Calculated properties

Task: estimate the r2SCAN result for the complex formed by interstitial H and a Si dopant on an In site in bixbyite indium oxide (Ia3̄) (charge +2, C1 symmetry, local vibrational mode: the 6th highest of 7) (remark: its lab check passed, but had no case like this).
Answer: ν_harm 749 cm-1 and ω_harm (defect ²⁸Si → ³⁰Si) 740 cm-1

Task: estimate the rev-vdW-DF2 result for the band of the Ge-H stretch of GeH3 bonded to Si (one mode per cell) at the reacting site after the step GeH4(g) → GeH3* + H* (at two bonded surface atoms (bare Si and bare Si)) on otherwise H-terminated Si(110) (1.3 nm² cell) (remark: the product may have lower forms).
Answer: ν̃_harm 2089 cm-1

Q: What does r2SCAN+rVV10 give for the band of the rock of CH3 bonded to N (the 4th highest in wavenumber of 4 such; one mode per cell) at the reacting site after the step N-H* + SiMe2(NMe2)2 → N-SiMe2(NMe2)* + HNMe2 on β-Si₃N₄(0001) (NH₂: 6.0 nm⁻², NH: 6.0 nm⁻²) (1.5 nm² cell) (remark: such values missed their lab check in r2SCAN+rVV10; the product may have lower forms)?
A: The ν̃_harm is 1078 cm-1 and the harmonic frequency with H replaced by D is 835 cm-1.

Task: estimate the HSE06 at r2SCAN's lattice result for the complex formed by interstitial H and a vacant N site in wurtzite gallium nitride (P6₃mc) (charge +2, C3v symmetry, local vibrational mode: the 2nd highest of 2) (remark: the H fills the vacancy; may lie within the host's longitudinal optical band).
Answer: harmonic vibrational frequency (72-site supercell, single k-point) 772 cm-1

Q: What does r2SCAN+rVV10 give for the band of the bend of GeH bonded to three Ge (8 modes per cell) on Ge(100)-(2×1) surface made up of H–Ge–Ge–OH dimers with all OH groups on one side of the row (1.3 nm² cell)?
A: The intensity-weighted mean harmonic frequency is 549 cm-1 and the harmonic frequency with H replaced by D is 392 cm-1.

Q: What does rev-vdW-DF2 give for the band of the antisymmetric Hf-Cl stretch of Cl bonded to Hf (2 modes per cell) at the reacting site after the step Si-H* + HfCl4 → Si-HfCl3* + HCl on H-terminated Si₀.₅Ge₀.₅(100)-(2×1) (one H per dimer atom) (1.2 nm² cell) (remark: one random arrangement of the alloy; the product may have lower forms)?
A: The intensity-weighted mean harmonic frequency is 384 cm-1.

Task: estimate the RPBE at r2SCAN's lattice result for the complex formed by a Si dopant on a Ga site and a Si dopant on a Ga site in InGaZnO₄ (IGZO) (P2/m) (Ga and Zn ordered in rows, charge +2, Ci but nearly C2h symmetry, local vibrational mode: the highest of 8) (remark: its lab check passed, but had no case like this).
Answer: ν_harm 932 cm-1

Q: What does RPBE at r2SCAN's lattice give for the complex formed by a S dopant on an O site and a B dopant on a Si site in α-quartz silica (P3₂21) (charge +2, C1 symmetry, local vibrational mode: the 2nd highest of 2, mainly a stretch of O-B) (remark: its lab check passed, but had no case like this; may lie within the host's longitudinal optical band)?
A: The ν_harm is 1240 cm-1.